Computed values

VTaC$_{2}$ [R$\bar{3}$m] / r2SCAN+SOC / density of states within about 0.2 eV of the Fermi level 0.397 states/eV per atom / mean Fermi velocity 4.970 10⁵ m/s
BaPbO$_{3}$ [R3m] / LDA (VWN) / density of states within about 0.2 eV of the Fermi level 0.388 states/eV per atom
ZrZnAl$_{2}$ [P4/mmm] / r²SCAN / density of states within about 0.2 eV of the Fermi level 0.230 states/eV per atom / mean Fermi velocity 8.814 10⁵ m/s
AgAlGe [F$\bar{4}$3m] / r²SCAN / density of states within about 0.2 eV of the Fermi level 0.188 states/eV per atom / mean Fermi velocity 7.920 10⁵ m/s